At the r2SCAN-D4//ωB97X-D3(BJ) level, the gas-phase dissociation CdMe2 → CdMe + CH3 (remark: not checked against measurements) shows a bond dissociation energy at 0 K of 2.43 eV.

According to transition-state theory on RPBE with r2SCAN+rVV10's prefactor, Ir/Cu(110) (single adatom, 1.5% biaxial compression) (remark: not checked against measurements; the adatom is metastable, as it's lower once it enters or rearranges the surface; the prefactor is assumed, and may be tenfold off) has a rate per path of exchange with a surface atom (25 °C) of 3.8e+09 s⁻¹, a rate per path of exchange with a surface atom (100 °C) of 1.5e+10 s⁻¹, a rate per path of exchange with a surface atom (250 °C) of 7.6e+10 s⁻¹ and a rate per path of exchange with a surface atom (400 °C) of 1.8e+11 s⁻¹.

According to ωB97M-V//ωB97X-D3(BJ), the gas-phase dissociation MoMeF2⁻ → MoF2 + CH3⁻ (remark: not checked against measurements) has a dissociation energy at 0 K of 3.62 eV.

According to transition-state theory on optB88-vdW//r2SCAN+rVV10, the reaction O-H* + Hf(NMe2)4 → O-Hf(NMe2)3* + HNMe2 (Hf(NMe2)4 = tetrakis(dimethylamido)hafnium) at a full inhibitor layer of (dimethylamino)trimethylsilane (bound by SiMe3(NMe2) + H* → SiC3H9* + C2H7N; 3.4 per nm²), less one molecule per cell, on amorphous InGaZnO$_4$ film surface with an areal OH density of 6.9/nm² (supercell area 1.16 nm², p$_{gas}$ = 10 Pa) (remark: not checked against measurements; one patch of a glass that a learned potential made; the slab has a lower form; with estimated vibrations) has a Arrhenius activation energy of the reaction from the adsorbed state (250 °C) of 1.15 eV, a log10 of the rate constant of the reaction from the adsorbed state in s⁻¹ (250 °C) of -2.4, a log10 of the reverse rate constant in s⁻¹ (250 °C) of 6.7 and a log10 of the reaction probability per collision (250 °C) of -12.3.

According to LAK, LaIrP in I41md (r2SCAN structure) has a mean Fermi velocity of 4.19 ×10⁵ m/s.

At the rev-vdW-DF2 level, adsorbed CH$_3$CHCH$_2$ on N/Ti-terminated TiN(100) (remark: this method missed its lab check on binding energies) shows a harmonic free energy of adsorption at 10 Pa (200 °C) of 0.68 eV, a harmonic free energy of adsorption at 10 Pa (300 °C) of 0.92 eV and a harmonic free energy of adsorption at 10 Pa (400 °C) of 1.16 eV.

According to ωB97X-D3(BJ), the transition state of the gas-phase protolysis Si(CH3)3(N(CH3)2) + N2H4 → Si(CH3)3(NHNH2) + HN(CH3)2 (singlet path) has a magnitude of the imaginary frequency of 1061 cm-1 and a total Hirshfeld charge on the first reactant's atoms of 0.07 e.

According to RPA+rSE@PBEsol//r2SCAN+rVV10, Hf(NMe2)4 adsorbed on hydroxylated monoclinic HfO2(-111), with 2.3 terminal OH, 2.3 bridging OH and 2.3 H2O per nm² (undissociated, 0.76 molecules/nm²) (remark: not checked against measurements; at best metastable, as a reacted form is lower in r2SCAN+rVV10; a bond of the surface opens) has an adsorption energy (negative if bound) of -1.80 eV.

At the transition-state theory on r2SCAN+rVV10 with RPBE's prefactor level, a single Cu adatom on Co(0001) with Si in a quarter of its top layer (remark: not checked against measurements; the added element's arrangement is assumed) shows a rate per path of hopping in the easiest direction (25 °C) of 6.1e+09 s⁻¹, a rate per path of hopping in the easiest direction (100 °C) of 1.9e+10 s⁻¹ and a rate per path of hopping in the easiest direction (250 °C) of 6.8e+10 s⁻¹.

At the CCSD(T)//ωB97X-D3(BJ) level, the gas-phase dissociative ionization e⁻ + InMe2(OSiH3) → InMe(OSiH3)⁺ + CH3 + 2 e⁻ (remark: not checked against measurements) shows a thermochemical threshold energy at 0 K of 9.42 eV.

At the DD-RSH-CAM level, a Hf substitutional on Al (HfAl) in CuAu-ordered AlGaAs$_2$ (alloy with ordered site occupancies) shows a distance from the Hf atom to its nearest neighbour, As (charge +1) of 2.58 Å, a displacement of the Hf atom from the lattice site (charge +1) of 0.02 Å, a distance from the Hf atom to its nearest neighbour, As (charge 0) of 2.59 Å and a displacement of the Hf atom from the lattice site (charge 0) of 0.04 Å.

At the r2SCAN+rVV10 level, Ca$_2$SnO$_4$ (Ruddlesden-Popper) (stress-free, space group Pbca) (remark: not checked against measurements) shows a mean bond length of Ca of 2.355 Å, a shortest bond of Ca of 2.246 Å, an effective coordination number of Ca of 5.4, a largest displacement of Ca from its ideal site of 0.37 Å, a mean bond length of Sn of 2.071 Å and a shortest bond of Sn of 2.040 Å.

According to CCSD(T)//PBE0-D3(BJ), the gas-phase reaction WF6 + H2O → WF5(OH) + HF (remark: not checked against measurements) has a reaction enthalpy at 298 K of 15.2 kJ/mol.

At the HSE06 on r2SCAN+rVV10 geometries level, rutile-structured TiO$_2$ ((101) film at 50% of the full misfit strain on WO$_2$, space group P1) (remark: not checked against measurements; its symmetry isn't settled) shows a calculated band gap of 3.49 eV.

At the r2SCAN+rVV10//rev-vdW-DF2 level, SiHF$_3$ on the Si-terminated C49-TiSi$_2$(021) surface (a < c < b) (remark: the same calculation in rev-vdW-DF2 missed its lab check on binding energies) shows a harmonic free energy of adsorption at 10 Pa (200 °C) of 0.87 eV, a harmonic free energy of adsorption at 10 Pa (300 °C) of 1.08 eV and a harmonic free energy of adsorption at 10 Pa (400 °C) of 1.29 eV.

At the HSE06 level, the H-Hf pair (H$_\text{i}$–Hf$_\text{Si}$) in quartz (silicon dioxide) in P3$_2$21, No. 154 (charge 0, spin 1/2, about C1 symmetry, nucleus: O with 2 Si at 1.61 to 1.62 Å, 2.33 Å from the atom with the most spin, mean of 2 alike) (remark: this charge is never the stable one) shows a principal ¹⁷O hyperfine value (smallest in size) of -12.1 MHz, a principal ¹⁷O hyperfine value (middle in size) of -12.1 MHz, a principal ¹⁷O hyperfine value (largest in size) of -26.6 MHz and a core-polarization part of the isotropic ¹⁷O hyperfine coupling of 3.43 MHz.

According to rev-vdW-DF2//r2SCAN+rVV10, the reaction Al(dmae)* + 2 F* → Al vacancy + AlF2(dmae)(g) (dmae = 2-dimethylaminoethoxide) at a top Al atom (originally bonded to 3 O and 3 F) on fluorinated alpha-Al$_2$O$_3$(0001), 15.3 F/nm² (surface area of 1.37 nm² per cell) (remark: not checked against measurements) has a desorption energy of the etch product of 3.13 eV.

According to PBE0-D3(BJ)/SMD//B3LYP-D4, the aqueous cleavage of the Hf-O bond of HfF3-OSi(OH)3 (a cluster model of a silicate of Hf) by HCl (3 further explicit waters, etchant at 1 mol/L, its parts already together, an alternative to the lowest path found, a path on which the metal first binds the new group) (remark: this method missed its lab check; the metal has fewer neighbors than in many solids, so may react far more easily than its film; the metal may hold too few waters; ωB97M-V's barriers on metals are below measured ones; forms with a further bridge, which can be much lower, were left out) has a Gibbs energy barrier at 25 °C (largest rise from the reactants or any minimum reached first) of 35.4 kJ/mol.

At the r2SCAN+rVV10 level, the reaction C5H14NSi* + NH3 → SiMe3(NMe2) + NH2* at a full inhibitor layer of (dimethylamino)trimethylsilane (bound by SiMe3(NMe2) → SiC5H14N* + ½ H2; 1.9 per nm²) on clean Ru(0001) (A = 1.57 nm² per cell) (remark: this method missed its lab check on layers' densities and losses) shows an activation barrier (from the adsorbed state) of 1.57 eV, a transition-state energy (relative to the separated reactants) of 0.74 eV, a reaction energy (from the separated reactants to the adsorbed products) of -0.46 eV, a reaction energy (from the separated reactants to the separated products) of 0.57 eV and a desorption energy of the gaseous product of 1.04 eV.

According to r2SCAN, a La substitutional on Ca (LaCa) in cubic calcium fluoride (most stable geometry for each charge state) (remark: not checked against measurements) has an isotropic principal value of the elastic dipole (positive if it expands the crystal) (charge +1, Fermi level at the valence band top) of 5.9 eV.

According to CCSD(T)//ωB97X-D3(BJ), the gas-phase ion-pair formation e⁻ + MeOCH2CH2OMe → CH2OMe⁺ + CH2OMe⁻ (rearranged) + e⁻ (parent molecule: 1,2-dimethoxyethane) (remark: not checked against measurements) has a thermochemical threshold energy at 0 K of 8.63 eV.

According to r2SCAN+rVV10//rev-vdW-DF2, CHC* → CH* + C* on Al/Ni-terminated NiAl(110) (remark: not checked against measurements) has a reaction energy (each species adsorbed separately) of 0.29 eV.

According to PBEsol, non-polar orthorhombic HfO$_2$ (space group Pbcn) doped with 3.12 cat.% Sr and charge-balanced by oxygen vacancies on 1.56% of oxygen sites (-2% biaxial strain relative to the polar phase's (001) plane, lowest-energy orientation for this phase, one Hf$_{31}$SrO$_{63}$ SQS cell) (remark: not checked against measurements) has a calculated band gap (counting any defect levels) of 3.80 eV.

At the r2SCAN+rVV10 level, zirconium-doped HfO$_2$, antipolar orthorhombic phase (Pbca), dopant concentration 50% of cation sites (fully relaxed, single Hf$_{16}$Zr$_{16}$O$_{64}$ SQS) shows a calculated band gap (counting any defect levels) of 4.52 eV.